First-principles data

[ωB97M-V/SMD//B3LYP-D4 with no outer waters] aqueous conversion of [Ce(NH3)(OH)(H2O)6]²⁺ (distorted square antiprismatic, doublet) to [Ce(NH3)(OH)(H2O)4]²⁺ (octahedral, doublet), equation balanced using liquid H2O (remark: not checked against measurements): ΔG° at 25 °C = 5.3 kJ mol⁻¹
[r2SCAN-D4/SMD//B3LYP-D4 with no outer waters] aqueous conversion of [Al(C2H3O2)2(H2O)4]⁺ (octahedral, singlet, ligand bound by 2 carboxyl O) to [Al(C2H3O2)2(H2O)3]⁺ (octahedral, singlet, ligand bound by 3 carboxyl O), balanced by liquid water; ligand, in any protonation state: acetate (remark: not checked against measurements): ΔG° at 25 °C = 12.2 kJ mol⁻¹
[r2SCAN-D4/SMD//B3LYP-D4 with no outer waters] aqueous conversion of C3H4O4 (singlet, protonated at carboxyl O ×2) to C3H4O4 (singlet, closed by a hydrogen bond from an acidic OH to another of its oxygens, protonated at carboxyl O ×2), ligand, in any protonation state: malonate (remark: not checked against measurements): ΔG° at 25 °C = -8.0 kJ mol⁻¹
[ωB97M-V/SMD//B3LYP-D4 with no outer waters] aqueous conversion of [TiOF4]²⁻ (distorted square pyramidal, singlet) to [TiF4(OH)2]²⁻ (octahedral, singlet), equation balanced using liquid H2O (remark: not checked against measurements): ΔG° at 25 °C = 13.2 kJ mol⁻¹
[ωB97M-V/SMD//B3LYP-D4 with no outer waters] aqueous conversion of [VO2(C4H4O6)(H2O)]⁻ (distorted trigonal bipyramidal, singlet, ligand bound by 1 alcohol O and 1 carboxyl O, protonated at alcohol O and carboxyl O) to [VO(C4H4O6)(OH)2]⁻ (trigonal bipyramidal, singlet, ligand bound by 1 alcohol O and 1 carboxyl O, protonated at alcohol O and carboxyl O), balanced by liquid water; ligand, in any protonation state: L-tartrate (remark: not checked against measurements): ΔG° at 25 °C = 6.2 kJ mol⁻¹
[PBE0-D3(BJ)/SMD//B3LYP-D4 with no outer waters] aqueous conversion of [PbF(H2O)3]⁺ (distorted seesaw, singlet) to [PbF(H2O)4]⁺ (square pyramidal, singlet), equation balanced using liquid H2O (remark: not checked against measurements): ΔG° at 25 °C = 9.4 kJ mol⁻¹
[ωB97M-V/SMD//B3LYP-D4 with no outer waters] aqueous conversion of [Fe(HP2O7)(OH)(H2O)3]⁻ (octahedral, sextet, ligand bound by 2 phosphoryl O, protonated at phosphoryl O) to [Fe(P2O7)(H2O)4]⁻ (octahedral, sextet, ligand bound by 2 phosphoryl O), balanced by liquid water; ligand, in any protonation state: pyrophosphate (remark: not checked against measurements): ΔG° at 25 °C = 6.7 kJ mol⁻¹
[PBE0-D3(BJ)/SMD//B3LYP-D4 with no outer waters] aqueous conversion of [Ge(C2O4)(OH)3(H2O)]⁻ (distorted octahedral, singlet, ligand bound by 2 carboxyl O) to [Ge(C2O4)(OH)3]⁻ (trigonal bipyramidal, singlet, ligand bound by 2 carboxyl O), balanced by liquid water; ligand, in any protonation state: oxalate (remark: not checked against measurements): ΔG° at 25 °C = -18.2 kJ mol⁻¹